{"compound": "Sr2Pd2In3(001)", "space_group": "C2/m", "system": "20.9 Å thin film", "method": "HSE06 hybrid DFT", "remark": "doubtful: it includes the strain energy of another functional's geometry", "surface energy [J/m2]": 0.86}
{"compound": "Ir2Co3Ag(11-20)", "space_group": "P3m1", "system": "5.3 Å thin film", "method": "HSE06 hybrid DFT", "remark": "doubtful: it includes the strain energy of another functional's geometry", "surface energy [J/m2]": 2.08}
{"compound": "RhPt2Cu8(100)", "space_group": "C2/m", "system": "12.7 Å thin film", "method": "vdW-DF-C09", "remark": "doubtful: it includes the strain energy of another functional's geometry", "surface energy [J/m2]": 2.67}
{"compound": "Ca2ScCu9", "space_group": "C2/m", "system": "(100) surface, 4.1 Å film", "method": "r²SCAN+D3(BJ)-ATM", "surface energy [J/m2]": 1.32}
{"compound": "KBaSb(10-10)", "space_group": "P63/mmc", "system": "10.3 Å thin film", "method": "r2SCAN meta-GGA", "surface energy [J/m2]": 0.82}
{"compound": "Hf5TaRu6", "space_group": "Immm", "system": "(001) surface, 6.8 Å film", "method": "GGA-PBEsol", "surface energy [J/m2]": 2.40}
{"compound": "W4Mo4Cr(010)", "space_group": "Fmmm", "system": "4.7 Å thin film", "method": "SG4", "remark": "doubtful: it includes the strain energy of another functional's geometry", "surface energy [J/m2]": 3.82}
{"compound": "AuGa", "space_group": "Pnma", "system": "(100) surface, 9.1 Å film", "method": "PET-OMat-S (machine-learned potential)", "surface energy [J/m2]": 0.66}
{"compound": "MgAgSn(110)", "space_group": "I4/mmm", "system": "4.5 Å thin film", "method": "DFT-LDA", "remark": "doubtful: it includes the strain energy of another functional's geometry", "surface energy [J/m2]": 0.87}
{"compound": "ScAgZnAl", "space_group": "F-43m", "system": "(110) surface, 4.5 Å film", "method": "GGA-PBEsol", "surface energy [J/m2]": 1.34}
{"compound": "In2F3(010)", "space_group": "C2/m", "system": "8.6 Å thin film", "method": "PET-OMAD-S (machine-learned potential)", "surface energy [J/m2]": 0.27}
{"compound": "Pt6Ni5P(001)", "space_group": "Immm", "system": "11.5 Å thin film", "method": "MACE-MPA-0 (machine-learned potential)", "surface energy [J/m2]": 1.77}
{"compound": "V4Pd(010)", "space_group": "Fmmm", "system": "6.4 Å thin film", "method": "r2SCAN meta-GGA", "surface energy [J/m2]": 2.41}
{"compound": "YNbIr2Sb2(110)", "space_group": "Pmn21", "system": "8.0 Å thin film", "method": "GGA-PBEsol", "surface energy [J/m2]": 1.92}
{"compound": "NiAs-type baria(11-20)", "system": "15.0 Å thin film", "method": "r²SCAN+rVV10", "surface energy [J/m2]": 0.85}
{"compound": "HgZn4S4Se(010)", "space_group": "Imm2", "system": "7.8 Å thin film", "method": "r2SCAN meta-GGA", "surface energy [J/m2]": 0.43}
{"compound": "BaIrRhB2(100)", "space_group": "I-4m2", "system": "3.9 Å thin film", "method": "HSE06 hybrid DFT", "remark": "doubtful: it includes the strain energy of another functional's geometry", "surface energy [J/m2]": 1.54}
{"compound": "VSnO4(110)", "space_group": "I41md", "system": "9.2 Å thin film", "method": "r2SCAN meta-GGA", "surface energy [J/m2]": 1.05}
{"compound": "RbMgCrF6(11-20)", "space_group": "P312", "system": "7.8 Å thin film", "method": "HSE06 hybrid DFT", "surface energy [J/m2]": 0.63}
{"compound": "Ag7Cu3(010)", "space_group": "Amm2", "system": "4.0 Å thin film", "method": "r2SCAN meta-GGA", "surface energy [J/m2]": 1.14}
{"compound": "CoAuCu4Sn6(10-10)", "space_group": "P-3m1", "system": "3.5 Å thin film", "method": "MACE-MPA-0 (machine-learned potential)", "surface energy [J/m2]": 0.61}
{"compound": "Pb3Sn2SeTe4(001)", "space_group": "I4/mmm", "system": "15.8 Å thin film", "method": "PET-OMAD-S (machine-learned potential)", "surface energy [J/m2]": 0.25}
{"compound": "Sr2PtZn(010)", "space_group": "P21/m", "system": "8.8 Å thin film", "method": "r²SCAN+SOC", "remark": "doubtful: it includes the strain energy of another functional's geometry", "surface energy [J/m2]": 0.67}
{"compound": "RuGeSi(100)", "space_group": "P4/nmm", "system": "10.2 Å thin film", "method": "HSE06 hybrid DFT", "remark": "doubtful: it includes the strain energy of another functional's geometry", "surface energy [J/m2]": 1.38}
{"compound": "Zr2Ti2C3(001)", "space_group": "C2/m", "system": "15.8 Å thin film", "method": "HSEsol", "remark": "doubtful: it includes the strain energy of another functional's geometry", "surface energy [J/m2]": 2.34}
{"compound": "Ru2PtNiAl4(11-20)", "space_group": "R-3m", "system": "6.3 Å thin film", "method": "HSE06 hybrid DFT", "remark": "doubtful: it includes the strain energy of another functional's geometry", "surface energy [J/m2]": 2.08}
{"compound": "BaIn4Sb2", "space_group": "C2/m", "system": "(010) surface, 10.2 Å film", "method": "HSE06 hybrid DFT", "remark": "doubtful: it includes the strain energy of another functional's geometry", "surface energy [J/m2]": 0.33}
{"compound": "HfZrBi(110)", "space_group": "I4mm", "system": "5.3 Å thin film", "method": "GGA-PBEsol", "surface energy [J/m2]": 1.07}
{"compound": "Mg4AgCu", "space_group": "I422", "system": "(100) surface, 13.0 Å film", "method": "r²SCAN+rVV10", "surface energy [J/m2]": 1.19}
{"compound": "MgLaZnIn(110)", "space_group": "F-43m", "system": "12.8 Å thin film", "method": "MACE-MPA-0 (machine-learned potential)", "surface energy [J/m2]": 0.66}
{"compound": "half-Heusler TiNiGe", "space_group": "F-43m", "system": "(110) surface, 11.9 Å film", "method": "r²SCAN+rVV10", "surface energy [J/m2]": 2.64}
{"compound": "ordered Ga0.4Al0.6As(010)", "space_group": "Cm", "system": "8.0 Å thin film", "method": "HSE06 hybrid DFT", "surface energy [J/m2]": 0.75}